crystal  symmetry  case  method  remark  result
GeSbS  C2/m  -  vdW-DF-cx  doubtful: it includes the strain energy of another functional's geometry  E_form -0.19 eV per atom
GeSn₃TeSe₃  Imma  ordered Imma structure with 50% unlike-atom pairs  PET-OMAD-S (machine-learned potential)  doubtful: the cells may differ in a second way, such as a distortion that only some of them made, so their differences needn't come from the stated change  energy per atom referenced to the Amm2 atomic arrangement 17.24 meV atom⁻¹
Au₃AgIn₃Sb₂  I4̄m2  -  optB88-vdW  -  mean density of states in a window of roughly ±0.2 eV centred on EF 0.297 states/eV per atom
CdHg₃Se₂Te₂  Cmm2  -  PET-MAD-S 1.6+D3(BJ) (machine-learned potential)  -  average volume per atom 31.8 A^3/atom
Mn₃FeNi₂  P4/mmm  -  MACE-MPA-0 (machine-learned potential)  without LO-TO splitting  highest phonon wavenumber at q = 0 (without LO–TO splitting) 233 cm⁻¹
Zr4CN  Cmmm  -  HSE06  -  theoretical band-gap energy 0.00 eV
Cs₂GeI₄  I4/mmm  -  PBEsol  -  E_form -1.23 eV per atom
HgCdSeTe  R3m  -  PET-OMat-S (machine-learned potential)  -  lowest q = 0 optical phonon frequency ν_opt (minus sign if imaginary) 22.04 cm⁻¹